S1 Se2 Te1 Zn4(11-20) (space group R3m, #160), d_slab = 6.0 Å by HSE06 -> theoretical smallest direct gap 2.858 eV
Bi3 S1 Sb1 Te5 (space group Cm, #8) by HSE06+D3(BJ) -> theoretical widest gap near the Fermi level 0.654 eV, theoretical gap between filled and empty levels 0.654 eV
CsIF6 (space group R-3), (11-20) surface, 8.1 Å film by r2SCAN+SOC -> theoretical smallest direct gap 4.472 eV
Fe6Ga2Al (space group C2/m) by r²SCAN -> lattice constant a 4.495 Å, lattice constant b 13.12 Å, lattice constant c 4.319 Å, density 7.382 g/cm³, mean distance to the nearest neighbour 2.477 Å, β of the conventional cell 117.7 °
ScHfIr2 (space group P4/mmm), (110) surface, 6.6 Å film by HISS -> density of states within about 0.2 eV of the Fermi level 0.514 states/eV per atom
Al3 Ir1 (space group P6_3/mmc, #194), Pt replacing Ir, 25% Pt doping by LAK -> density of states within about 0.4 eV of the Fermi level 0.145 states/eV per atom
Sc5 Si6 (space group P2/m, #10), Hf replacing Sc (site 2 of 3), site fraction 1/20 by PBEsol -> substitution energy 0.10 eV
lithium zirconate (Li2ZrO3) (space group Cmmm, #65), (100) facet, d_slab = 4.2 Å by LDA -> ionization energy 6.08 eV
Ag1 Cr4 S8 Zn1 (space group F-43m, #216) by mBEEF -> density of states within about 0.4 eV of the Fermi level 0.300 states/eV per atom, spin polarisation near the Fermi level 66.62 %, largest spin moment on one atom 3.013 μB
Ca1 Pd5 Si2 Y1 (space group P4/mmm, #123), neutral vacant Si site, calculated in a cell of 36 atoms by PBEsol -> density of states within about 0.4 eV of the Fermi level 0.458 states/eV per atom
Hf1 Ni2 Si4 Ti3 (space group Amm2, #38) by PBEsol -> density of states within about 0.4 eV of the Fermi level 0.539 states/eV per atom, shear modulus (Hill average) 106.9 GPa, Young's modulus (Hill average) 265.5 GPa, highest zone-centre vibration of the computed cell 487.8 cm⁻¹, energy of mixing from Ti2NiSi2 and Hf2NiSi2 in the P4/mbm structure 1.805 meV/atom, Poisson's ratio (Hill average) 0.242
Mg1 O3 Zn2 (space group C222_1, #20), Cu replacing Mg, site fraction 1/8 by r²SCAN -> lattice constant a 4.481 Å, lattice constant b 13.76 Å, lattice constant c 4.587 Å, mean distance from the doped site to its 4 nearest neighbours 1.973 Å, change in volume per atom -0.164 %
HfZrCoNi (space group Amm2), (110) surface, 6.3 Å film by PBEsol -> work function 4.08 eV
Al7 Zn2(10-10) (space group P-31m, #162), d_slab = 16.9 Å by LDA -> work function 4.17 eV
HfTaC2 (space group P4/nmm) by r²SCAN -> theoretical band gap 0.00 eV
As4 Hf1 Ni3 Pd1 Ti1 Zr1 (space group P1, #1), P replacing As (5-fold site), site fraction 1/12 by HISS+SOC -> theoretical gap between filled and empty levels 0.000 eV